Computed values

Task: estimate the GFN1-xTB (tight binding) result for monoclinic Ga3In3P5As (Cm) (1/1 SL).
Answer: Voigt–Reuss–Hill shear modulus 29.25 GPa, Hill Young's modulus EH 76.91 GPa, maximum phonon frequency at Γ (simulation cell) 366.4 cm⁻¹, VRH Poisson's ratio 0.315, empirically predicted hardness HV 4.416 GPa and polycrystalline longitudinal elastic wave velocity vl 4.917 km s⁻¹

Q: What does MACE-MPA-0 (machine-learned potential) give for Fe2SbSe (P-6m2)?
A: The Voigt–Reuss–Hill shear modulus is 38.77 GPa, the Hill Young's modulus EH is 99.41 GPa, the elastic stiffness coefficient c11 is 112.8 GPa, the elastic stiffness coefficient c12 is 47.74 GPa, the elastic stiffness coefficient c13 is 59.94 GPa and the elastic stiffness coefficient c33 is 127.8 GPa.

Task: estimate the PET-OMat-S (machine-learned potential) result for monoclinic Zn3Mg3SSe5 (Cm) (1/1 SL).
Answer: Voigt–Reuss–Hill shear modulus 20.76 GPa, Hill Young's modulus EH 54.81 GPa, maximum phonon frequency at Γ (simulation cell) 312.9 cm⁻¹, VRH Poisson's ratio 0.320, polycrystalline longitudinal elastic wave velocity vl 4.480 km s⁻¹ and polycrystalline transverse sound velocity 2.305 km s⁻¹

Task: estimate the PET-OMAD-S (machine-learned potential) result for PdIr (P-6m2) (1 + 1 superlattice).
Answer: Voigt–Reuss–Hill shear modulus 94.56 GPa, Hill Young's modulus EH 255.4 GPa and maximum phonon frequency at Γ (simulation cell) 216.3 cm⁻¹

Q: What does PET-OMAD-S (machine-learned potential) give for tetragonal WGeSi (I4mm)?
A: The Voigt–Reuss–Hill shear modulus is 153.1 GPa, the Hill Young's modulus EH is 365.6 GPa, the elastic stiffness coefficient c11 is 361.7 GPa, the elastic stiffness coefficient c12 is 119.4 GPa, the elastic stiffness coefficient c13 is 96.30 GPa and the elastic stiffness coefficient c33 is 451.8 GPa.

Task: estimate the PET-OMat-S (machine-learned potential) result for SrCaFe2O4 (P4/mmm) (1 + 1 superlattice).
Answer: Voigt–Reuss–Hill shear modulus 52.43 GPa, Hill Young's modulus EH 133.2 GPa, elastic stiffness coefficient c11 220.6 GPa, elastic stiffness coefficient c12 115.3 GPa, elastic stiffness coefficient c13 24.71 GPa and elastic stiffness coefficient c33 149.6 GPa

Q: What does PET-OMat-S (machine-learned potential) give for tetragonal AlCuCoV (P4mm)?
A: The Voigt–Reuss–Hill shear modulus is 65.19 GPa, the Hill Young's modulus EH is 171.3 GPa, the elastic stiffness coefficient c11 is 205.5 GPa, the elastic stiffness coefficient c12 is 107.8 GPa, the elastic stiffness coefficient c13 is 142.7 GPa and the elastic stiffness coefficient c33 is 187.2 GPa.

Q: What does PET-OMAD-S (machine-learned potential) give for monoclinic TiNb2CN2 (Pm)?
A: The Voigt–Reuss–Hill shear modulus is 129.4 GPa, the Hill Young's modulus EH is 330.8 GPa, the maximum phonon frequency at Γ (simulation cell) is 741.4 cm⁻¹, the VRH Poisson's ratio is 0.278, the polycrystalline longitudinal elastic wave velocity vl is 7.854 km s⁻¹ and the polycrystalline transverse sound velocity is 4.357 km s⁻¹.

Task: estimate the SevenNet-l3i5 (machine-learned potential) result for tetragonal Cu4YCeSi2Ge2 (P4mm) (1/1 SL).
Answer: Voigt–Reuss–Hill shear modulus 46.59 GPa, Hill Young's modulus EH 122.0 GPa, VRH Poisson's ratio 0.310, polycrystalline longitudinal elastic wave velocity vl 4.978 km s⁻¹, polycrystalline transverse sound velocity 2.614 km s⁻¹ and θD from elastic constants 340.7 K

Task: estimate the EAM (force field) result for trigonal CuNi2Co (P3m1).
Answer: Voigt–Reuss–Hill shear modulus 68.13 GPa, Hill Young's modulus EH 177.4 GPa, elastic stiffness coefficient c11 270.1 GPa, elastic stiffness coefficient c12 127.6 GPa, elastic stiffness coefficient c13 73.67 GPa and elastic stiffness coefficient c33 261.5 GPa

Q: What does SevenNet-0 (machine-learned potential) give for trigonal NiCoAsP (P3m1) (1/1 SL)?
A: The Voigt–Reuss–Hill shear modulus is 26.67 GPa, the Hill Young's modulus EH is 75.96 GPa, the maximum phonon frequency at Γ (simulation cell) is 285.3 cm⁻¹, the VRH Poisson's ratio is 0.424, the polycrystalline longitudinal elastic wave velocity vl is 5.335 km s⁻¹ and the polycrystalline transverse sound velocity is 1.936 km s⁻¹.

Task: estimate the SevenNet-l3i5 (machine-learned potential) result for TiSnSe4 (P2221) (2 + 2 superlattice).
Answer: Voigt–Reuss–Hill shear modulus 3.69 GPa, Hill Young's modulus EH 9.82 GPa, VRH Poisson's ratio 0.329, polycrystalline longitudinal elastic wave velocity vl 1.891 km s⁻¹, polycrystalline transverse sound velocity 0.954 km s⁻¹ and θD from elastic constants 99.37 K

Q: What does PET-OMAD-S (machine-learned potential) give for monoclinic ordered Sn0.5Si0.25Ge0.25 (P2/c) (2/2 SL)?
A: The Voigt–Reuss–Hill shear modulus is 18.94 GPa, the Hill Young's modulus EH is 50.49 GPa, the VRH Poisson's ratio is 0.333, the empirically predicted hardness HV is 2.861 GPa, the polycrystalline longitudinal elastic wave velocity vl is 3.856 km s⁻¹ and the polycrystalline transverse sound velocity is 1.931 km s⁻¹.

Task: estimate the PET-OMat-S (machine-learned potential) result for Cd2MgZnTe4 (I-4) (1 + 1 superlattice).
Answer: Voigt–Reuss–Hill shear modulus 14.80 GPa, Hill Young's modulus EH 39.02 GPa and maximum phonon frequency at Γ (simulation cell) 243.1 cm⁻¹

Task: estimate the PET-MAD-S 1.6 (machine-learned potential) result for trigonal ordered AgAl0.5Ga0.5Te2 (P3m1) (1/1 SL).
Answer: Voigt–Reuss–Hill shear modulus 10.95 GPa, Hill Young's modulus EH 30.28 GPa, elastic stiffness coefficient c11 59.48 GPa, elastic stiffness coefficient c12 37.70 GPa, elastic stiffness coefficient c13 29.29 GPa and elastic stiffness coefficient c33 78.06 GPa

Q: What does SevenNet-0 (machine-learned potential) give for rhombohedral lithium bismuthate (R-3c)?
A: The Voigt–Reuss–Hill shear modulus is 51.39 GPa, the Hill Young's modulus EH is 131.3 GPa, the elastic stiffness coefficient c11 is 178.1 GPa, the elastic stiffness coefficient c12 is 73.41 GPa, the elastic stiffness coefficient c13 is 66.36 GPa and the elastic stiffness coefficient c33 is 129.6 GPa.

Task: estimate the MACE-MPA-0 (machine-learned potential) result for tetragonal GaInAlSb3 (P-4m2) (1/1 SL).
Answer: Voigt–Reuss–Hill shear modulus 22.30 GPa, Hill Young's modulus EH 57.79 GPa, VRH Poisson's ratio 0.296, empirically predicted hardness HV 3.368 GPa, polycrystalline longitudinal elastic wave velocity vl 3.914 km s⁻¹ and polycrystalline transverse sound velocity 2.108 km s⁻¹

Task: estimate the SevenNet-0 (machine-learned potential) result for ThGeTe (I4/mmm).
Answer: Voigt–Reuss–Hill shear modulus 28.00 GPa, Hill Young's modulus EH 74.44 GPa, elastic stiffness coefficient c11 115.6 GPa, elastic stiffness coefficient c12 54.19 GPa, elastic stiffness coefficient c13 58.97 GPa and elastic stiffness coefficient c33 85.24 GPa

Task: estimate the PET-OMat-S (machine-learned potential) result for tetragonal PtNiCo2Ge2Si2 (P4mm) (2/2 SL).
Answer: Voigt–Reuss–Hill shear modulus 55.99 GPa, Hill Young's modulus EH 151.2 GPa, elastic stiffness coefficient c11 188.3 GPa, elastic stiffness coefficient c12 166.0 GPa, elastic stiffness coefficient c13 125.6 GPa and elastic stiffness coefficient c33 316.5 GPa

Q: What does EAM (force field) give for tetragonal PtNiPdFe (P4/mmm) (1/1 SL)?
A: The Voigt–Reuss–Hill shear modulus is 56.24 GPa, the Hill Young's modulus EH is 152.8 GPa, the elastic stiffness coefficient c11 is 237.3 GPa, the elastic stiffness coefficient c12 is 167.1 GPa, the elastic stiffness coefficient c13 is 158.3 GPa and the elastic stiffness coefficient c33 is 193.4 GPa.

Q: What does SevenNet-0 (machine-learned potential) give for monoclinic Ta2LuLaO8 (C2) (1/1 SL)?
A: The Voigt–Reuss–Hill shear modulus is 56.61 GPa, the Hill Young's modulus EH is 149.5 GPa, the maximum phonon frequency at Γ (simulation cell) is 778.5 cm⁻¹, the VRH Poisson's ratio is 0.320, the polycrystalline longitudinal elastic wave velocity vl is 5.011 km s⁻¹ and the polycrystalline transverse sound velocity is 2.576 km s⁻¹.

Task: estimate the PET-OMat-S (machine-learned potential) result for tetragonal SnCsClI2 (P4/mmm).
Answer: Voigt–Reuss–Hill shear modulus 8.13 GPa, Hill Young's modulus EH 21.17 GPa, elastic stiffness coefficient c11 39.24 GPa, elastic stiffness coefficient c12 5.63 GPa, elastic stiffness coefficient c13 7.17 GPa and elastic stiffness coefficient c33 42.81 GPa

Q: What does PET-OMAD-S (machine-learned potential) give for tetragonal ordered GaSb0.5As0.5 (P-4m2) (2/2 SL)?
A: The Voigt–Reuss–Hill shear modulus is 30.59 GPa, the Hill Young's modulus EH is 77.48 GPa, the VRH Poisson's ratio is 0.266, the empirically predicted hardness HV is 4.619 GPa, the polycrystalline longitudinal elastic wave velocity vl is 4.191 km s⁻¹ and the polycrystalline transverse sound velocity is 2.365 km s⁻¹.

Task: estimate the PET-MAD-S 1.6 (machine-learned potential) result for trigonal SnMgAg2Y2 (P3m1) (1/1 SL).
Answer: Voigt–Reuss–Hill shear modulus 27.43 GPa, Hill Young's modulus EH 71.81 GPa, maximum phonon frequency at Γ (simulation cell) 246.3 cm⁻¹, VRH Poisson's ratio 0.309, polycrystalline longitudinal elastic wave velocity vl 3.991 km s⁻¹ and polycrystalline transverse sound velocity 2.098 km s⁻¹

Q: What does PET-OMat-S (machine-learned potential) give for trigonal Cu2Ni4PtCo (P3m1) (1/1 SL)?
A: The Voigt–Reuss–Hill shear modulus is 73.10 GPa, the Hill Young's modulus EH is 194.3 GPa, the elastic stiffness coefficient c11 is 317.4 GPa, the elastic stiffness coefficient c12 is 146.5 GPa, the elastic stiffness coefficient c13 is 116.8 GPa and the elastic stiffness coefficient c33 is 308.0 GPa.

Task: estimate the EAM (force field) result for trigonal PdCuNi2Co2 (P3m1) (1/1 SL).
Answer: Voigt–Reuss–Hill shear modulus 58.83 GPa, Hill Young's modulus EH 156.6 GPa, elastic stiffness coefficient c11 251.5 GPa, elastic stiffness coefficient c12 114.2 GPa, elastic stiffness coefficient c13 95.20 GPa and elastic stiffness coefficient c33 280.4 GPa

Task: estimate the MACE-MPA-0 (machine-learned potential) result for MgCdGe2As4 (P2221) (2 + 2 superlattice).
Answer: Voigt–Reuss–Hill shear modulus 19.61 GPa, Hill Young's modulus EH 52.53 GPa, VRH Poisson's ratio 0.340, polycrystalline longitudinal elastic wave velocity vl 4.167 km s⁻¹, polycrystalline transverse sound velocity 2.054 km s⁻¹ and θD from elastic constants 231.8 K

Task: estimate the MACE-MPA-0+D3(BJ) (machine-learned potential) result for wurtzite aluminum arsenide.
Answer: Voigt–Reuss–Hill shear modulus 32.96 GPa, Hill Young's modulus EH 88.16 GPa, elastic stiffness coefficient c11 133.8 GPa, elastic stiffness coefficient c12 72.24 GPa, elastic stiffness coefficient c13 57.76 GPa and elastic stiffness coefficient c33 171.9 GPa
In the lab, AlAs (F-43m) shows a shear modulus of 44 GPa and a Young's modulus of 116 GPa.

Q: What does PET-OMat-S (machine-learned potential) give for orthorhombic ordered Cd0.5Mg0.5Se0.25Te0.75 (Pmm2)?
A: The Voigt–Reuss–Hill shear modulus is 13.41 GPa, the Hill Young's modulus EH is 35.87 GPa, the maximum phonon frequency at Γ (simulation cell) is 261.6 cm⁻¹, the VRH Poisson's ratio is 0.338, the polycrystalline longitudinal elastic wave velocity vl is 3.468 km s⁻¹ and the polycrystalline transverse sound velocity is 1.716 km s⁻¹.

Q: What does PET-OMat-S (machine-learned potential) give for rhombohedral ordered In0.5Al0.25Ga0.25Sb (R3m) (1/1 SL)?
A: The Voigt–Reuss–Hill shear modulus is 21.27 GPa, the Hill Young's modulus EH is 54.49 GPa, the elastic stiffness coefficient c11 is 74.34 GPa, the elastic stiffness coefficient c12 is 28.09 GPa, the elastic stiffness coefficient c13 is 22.20 GPa and the elastic stiffness coefficient c33 is 79.06 GPa.

Q: What does MACE-MPA-0 (machine-learned potential) give for monoclinic Re4Nb2TiTa (P21/m) (2/2 SL)?
A: The Voigt–Reuss–Hill shear modulus is 114.3 GPa, the Hill Young's modulus EH is 304.4 GPa, the VRH Poisson's ratio is 0.332, the polycrystalline longitudinal elastic wave velocity vl is 5.494 km s⁻¹, the polycrystalline transverse sound velocity is 2.758 km s⁻¹ and the θD from elastic constants is 365.4 K.

Task: estimate the PET-OMAD-S+D3(BJ) (machine-learned potential) result for orthorhombic Cd3STeSe (Pmm2) (1/1 SL).
Answer: Voigt–Reuss–Hill shear modulus 13.98 GPa, Hill Young's modulus EH 38.64 GPa, VRH Poisson's ratio 0.382, polycrystalline longitudinal elastic wave velocity vl 3.572 km s⁻¹, polycrystalline transverse sound velocity 1.563 km s⁻¹ and θD from elastic constants 173.4 K